{"compound": "CsSrInS3", "space_group": "No. 63", "method": "r²SCAN with the gap of HSE06, with independent particles", "imaginary refractive index k of the film at 193 nm": 1.31, "film RI at 193 nm": 2.30}
{"compound": "FePd4", "space_group": "No. 87", "method": "r²SCAN+DMFT at 600 K with a fixed double counting, paramagnetic, with an assumed rate for phonons", "dc resistivity ρ at T = 600 K (DMFT) [uOhm cm]": 79}
{"compound": "Zr6CO2", "space_group": "P-31m", "method": "DFT (r2SCAN)", "enthalpy of formation [eV/atom]": -1.52}
{"compound": "DyCuZnAl2", "space_group": "No. 107", "method": "DFT (r2SCAN)", "ρph(300 K) along the best-conducting direction (r2SCAN) [uOhm cm]": 9.42, "ρ_max/ρ_min over crystal directions in r2SCAN": 1.27, "phonon-limited resistivity at 77 K from the Ziman formula (r2SCAN) [uOhm cm]": 1.65, "phonon-limited (1/ρ)(dρ/dT) at T = 300 K from r2SCAN [% per K]": 0.365, "r2SCAN Drude scattering time τ at 300 K [fs]": 13.9, "intraband plasma energy at the r2SCAN level [eV]": 5.89}
{"compound": "TiTaNb2C2N2", "space_group": "No. 166", "method": "DFT (r2SCAN)", "K0 [GPa]": 314}
{"compound": "titanium carbosilicide (Ti3SiC2)", "space_group": "No. 194", "system": "(20-21) facet", "method": "DFT (r2SCAN)", "surface energy σ [J/m^2]": 2.22}
{"compound": "(100)-oriented LiGa2Al3O8 surface", "space_group": "No. 212", "method": "DFT (r2SCAN)", "VBM depth below vacuum [eV]": 6.00}
{"compound": "Ag2ZnSiTe4", "space_group": "No. 82", "system": "temperature: 300", "method": "DFT-PBEsol", "lattice thermal conductivity along the most conductive direction at 300 K from the Boltzmann transport equation with PBEsol [W m-1 K-1]": 1.73, "κl,avg (300 K, isotopically pure, BTE, PBEsol) [W m-1 K-1]": 1.71, "relative contribution of four-phonon processes to the scattering of heat-carrying modes at 300 K, from the Boltzmann transport equation with the PBEsol functional [%]": 23.1, "thermal-conductivity-weighted median phonon mean free path Λ50 at 300 K (Boltzmann transport, PBEsol) [nm]": 71.9, "a-axis lattice thermal conductivity at 300 K (BTE, PBEsol) [W m-1 K-1]": 1.73, "κph,b (300 K, PBEsol BTE) [W m-1 K-1]": 1.73}
{"compound": "PtSn3S8", "space_group": "No. 10", "method": "DFT (r2SCAN)", "ω_log (r2SCAN, electron doping of 0.05 e/atom) [meV]": 19.8}
{"compound": "Cu2ZnTiSe4", "space_group": "I-4", "system": "temperature: 300", "method": "Boltzmann equation in PET-MAD, on a structure that the potential relaxed and DFT didn't", "relative coherence contribution to the lattice thermal conductivity at 300 K (BTE, machine-learned potential) [%]": 3.08, "4ph share of the total scattering rate of heat-carrying phonons at 300 K (phonon BTE with an ML potential) [%]": 20.6, "Λ at κ_cum/κL = 0.5 (MLP-based phonon BTE, 300 K) [nm]": 143.0, "lattice thermal conductivity along the a axis at 300 K from the Boltzmann transport equation with a machine learning interatomic potential [W m-1 K-1]": 3.54, "MLIP-based phonon thermal conductivity in the b direction at 300 K from Boltzmann transport theory [W m-1 K-1]": 3.54, "lattice thermal conductivity along the c axis at 300 K (BTE, MLIP) [W m-1 K-1]": 3.60}
{"compound": "Ra2Sn", "space_group": "Fm-3m", "method": "DFT (r2SCAN)", "density [g/cm3]": 5.85, "decomposition energy ΔEd (compound minus competing phases) [meV atom⁻¹]": 32, "energy of cohesion [eV/atom]": 2.66}
{"compound": "Ga3Mo2S7", "space_group": "No. 174", "method": "r²SCAN+rVV10", "net spin moment [μB per atom]": 0.00}
{"compound": "(11-20)-oriented Mn3FeSi4 surface", "space_group": "No. 146", "method": "DFT (r2SCAN)", "surface energy σ [J/m^2]": 1.78}
{"compound": "(210)-oriented C2ON2 surface", "space_group": "No. 60", "method": "DFT (r2SCAN)", "surface energy σ [J/m^2]": 0.59}
{"compound": "Mg2SnSiN4", "space_group": "No. 121", "method": "DFT (r2SCAN)", "κph,a (300 K, r2SCAN BTE) [W m-1 K-1]": 53.08, "lattice thermal cond. κ_latt ∥ b (T = 300 K, r2SCAN, Boltzmann eq.) [W m-1 K-1]": 53.08, "lattice contribution to the c-axis thermal conductivity at 300 K from Boltzmann transport theory at the r2SCAN level [W m-1 K-1]": 41.86, "Λ50 at 300 K (phonon BTE, r2SCAN) [nm]": 213.5, "r2SCAN-BTE orientationally averaged lattice thermal conductivity at 300 K in the isotopically pure limit [W m-1 K-1]": 55.24, "relative weight of four-phonon processes in the scattering of heat-conducting phonons at 300 K (r2SCAN Boltzmann transport) [%]": 1.6}
{"compound": "TiGeTe", "space_group": "No. 129", "method": "optB86b-vdW", "density [g/cm3]": 6.93, "decomposition energy ΔEd (compound minus competing phases) [meV atom⁻¹]": -12, "electronic DOS g(EF) [per eV per atom]": 0.16}